Computed values

DFT (r2SCAN) gives a Ga atom (bonded to 4 O; to 5 O without the defect; 2.24 Å from the defect) at an O vacancy holding one H (charge -1; as H on metal; the missing O was bonded to 1 In and 2 Ga; nearest metals Ga at 1.6 Å, In at 1.7 Å, Ga at 2.2 Å, Ga at 3.3 Å and In at 3.4 Å) in amorphous In-Ga oxide (In:Ga = 1:5) (remark: such values missed their lab check; a learned potential made the glass; metals trap two of the electrons, and in HSE06 such forms are almost never as stable as charge +1; includes a lasting rearrangement of the glass) a quadrupole coupling C_Q of ⁷¹Ga of 25.1 MHz and a field-gradient asymmetry η of 0.14.